crystal & case & theory & remark & result \\
\hline
clean ruthenium (0001) surface & reaction SiH2(NEt2)2 → C8H21N2Si* + H* (by C-H scission; SiH2(NEt2)2 = bis(diethylamino)silane) at a full inhibitor layer of (dimethylamino)trimethylsilane (bound by SiMe3(NMe2) → SiC5H14N* + ½ H2; 1.9 per nm²), surface cell area 1.57 nm² & optB88-vdW//r²SCAN+rVV10 & not checked against measurements; an unconfirmed saddle; the inhibitors move aside, over an unknown barrier & transition-state level, with the zero of energy at the separated reactants 0.17 eV; barrier height measured from the adsorbed state 0.87 eV; TS energy on the inhibited surface relative to that on the uninhibited surface, each at its best site 2.97 eV \\
amorphous SiO2 with 4.1 OH per nm² & reaction O-H* + Ru(acac)3 → O-Ru(acac)2* + Hacac (Ru(acac)3 = tris(acetylacetonato)ruthenium) at a full inhibitor layer of bis(dimethylamino)dimethylsilane (bound by SiMe2(NMe2)2 + H* → SiC4H12N* + C2H7N; 2.1 per nm²), less one molecule per cell,, 1.45 nm² cell & HSE06-D3(BJ)//r²SCAN+rVV10 & not checked against measurements; one patch of a glass that a learned potential made; the reference layer relaxed to a lower form; the slab has a lower form & transition-state level, with the zero of energy at the separated reactants 0.00 eV; barrier height measured from the adsorbed state 1.33 eV; reaction energy from the separated reactants to the adsorbed products -0.57 eV; reaction energy from the separated reactants to the separated products 0.50 eV \\
a-Al$_{2}$O$_{3}$ with an OH site density of 7.2 sites/nm² & reaction Mo(CO)6 → Mo(CO)5* + CO at a full inhibitor layer of HCOOH (bound by HCOOH + OH* → CHO2* + H2O; 4.5 per nm²), less one molecule per cell,, surface cell area 1.11 nm² & optB88-vdW//r²SCAN+rVV10 & not checked against measurements; one patch of a glass that a learned potential made; the slab has a lower form & transition-state level, with the zero of energy at the separated reactants 0.65 eV; barrier height measured from the adsorbed state 1.46 eV; reaction energy from the separated reactants to the adsorbed products 0.54 eV; reaction energy from the separated reactants to the separated products 0.77 eV \\
bare (100) face of TiN & reaction Ru(C6H6)(chd) → Ru(chd)* + C6H6* (Ru(C6H6)(chd) = (benzene)(1,3-cyclohexadiene)ruthenium) at a full inhibitor layer of aniline (bound by aniline → C6H6N* + ½ H2; 4.5 per nm²), surface cell area 1.78 nm² & rev-vdW-DF2//r²SCAN+rVV10 & not checked against measurements; a structure isn't fully relaxed; from a constrained structure, not a true saddle & transition-state level, with the zero of energy at the separated reactants 6.21 eV; barrier height measured from the adsorbed state 6.70 eV; TS energy on the inhibited surface relative to that on the uninhibited surface, each at its best site 6.90 eV \\
bare W(110) & reaction Mo(PhEt)2 → C16H19Mo* + H* (by C-H scission; Mo(PhEt)2 = bis(ethylbenzene)molybdenum) at a full inhibitor layer of pyridine (bound by pyridine → C5H4N* + ½ H2; 4.7 per nm²), less one molecule per cell,, 1.48 nm² cell & rev-vdW-DF2//r²SCAN+rVV10 & not checked against measurements; a spectator ligand has slipped on or left its metal; a structure isn't fully relaxed; other bonds change too; the inhibitors move aside, over an unknown barrier & transition-state level, with the zero of energy at the separated reactants 0.20 eV; TS energy on the inhibited surface relative to that on the uninhibited surface, each at its best site 3.45 eV; reaction energy from the separated reactants to the adsorbed products -0.60 eV \\
NH$_{2}$/NH-terminated amorphous Si$_{3}$N$_{4}$ (4.3 NH$_{2}$/nm², 4.3 NH/nm²) & reaction [CH3O3S]* + HfCp(NMe2)3 → NMe2* + [CH3O3S]Hf(C5H5)(NMe2)2 (HfCp(NMe2)3 = (cyclopentadienyl)tris(dimethylamido)hafnium) at a full inhibitor layer of methanesulfonic acid (bound by MeSO3H + NH2* → CH3SO3* + NH3; 3.4 per nm²), less one molecule per cell,, surface cell area 1.16 nm² & ωB97M-V//r²SCAN+rVV10 & not checked against measurements; a higher saddle may lie on the way; an unconfirmed saddle; its edge-sharing tetrahedra may be unusually reactive; one patch of a glass that a learned potential made; the slab has a lower form & transition-state level, with the zero of energy at the separated reactants 2.01 eV; barrier height measured from the adsorbed state 3.13 eV \\
a-HfO$_{2}$ with an OH site density of 6.7 sites/nm² & reaction O-H* + Hf(NMe2)4 → O-Hf(NMe2)3* + HNMe2 (Hf(NMe2)4 = tetrakis(dimethylamido)hafnium) at a full inhibitor layer of trimethoxy(phenyl)silane (bound by SiPh(OMe)3 + H* → SiC8H11O2* + CH4O; 2.5 per nm²), less one molecule per cell,, surface cell area 1.19 nm² & rev-vdW-DF2//r²SCAN+rVV10 & not checked against measurements; a higher saddle may lie on the way; a surface atom is drawn up, over an unknown barrier; an unconfirmed saddle; one patch of a glass that a learned potential made; the reference layer relaxed to a lower form & transition-state level, with the zero of energy at the separated reactants 0.13 eV; barrier height measured from the adsorbed state 0.95 eV; TS energy on the inhibited surface relative to that on the uninhibited surface, each at its best site 1.80 eV \\